Calculated properties

When trigonal Ba6CdSn3Nb2O18 in P-3m1 is calculated with HSE06, the hole Fermi surface complexity factor (HSE06) is 3.4, the density of states effective mass of holes calculated with the HSE06 hybrid functional is 6.12 m_e, the HSE06 hole effective mass along the lightest direction is 2.32 m_e, the HSE06 hole effective mass along the heaviest direction is 3.87 m_e, the minimum vertical separation between the two highest valence bands near the VBM (HSE06) is 0.00 eV and the assured valence-band Fermi surface complexity factor N_v*K* from HSE06 is 3.4.
We ran a calculation of masses (PBEsol's bands fitted to HSE06's, with spin-orbit coupling) on KCaI3 in R3c (carriers: both) and found that its hole Fermi surface complexity factor (HSE06) is 0.90, its assured valence-band Fermi surface complexity factor N_v*K* from HSE06 is 0.9 and its minimum vertical separation between the two highest valence bands near the VBM (HSE06) is 0.07 eV.